First-principles data

## Ru5 Sc1 Zr4 (110) (No. 123), slab thickness = 6.8 Å
PBEsol results
surface energy: 2.44 J/m2

## Ga1 In1 N5 Sc3 (010) (No. 44), slab thickness = 9.0 Å
PET-MAD-S 1.6 (machine-learned potential) results
surface energy: 1.18 J/m2

## Hf3 Rh1 S6 (112̄0) (No. 148), slab thickness = 9.1 Å
HSE03 results
remark: doubtful: it includes the strain energy of another functional's geometry
surface energy: 0.58 J/m2

## Zr6Ti12O (R-3m), (11-20) surface, 9.0 Å film
r2SCAN results
surface energy: 1.88 J/m2

## Ru2 Si1 (001) (No. 12), slab thickness = 10.8 Å
r2SCAN+rVV10 results
remark: doubtful: it includes the strain energy of another functional's geometry
surface energy: 2.95 J/m2

## potassium hexafluorogermanate (110) (No. 225), slab thickness = 11.6 Å
HSE06 results
surface energy: 0.15 J/m2

## Cu2 Pt2 Y1 (100) (No. 139), slab thickness = 7.5 Å
HSE12s results
remark: doubtful: it includes the strain energy of another functional's geometry
surface energy: 1.45 J/m2

## Mg1 Sc1 Zr1 (100) (No. 129), slab thickness = 8.0 Å
PBEsol results
surface energy: 1.43 J/m2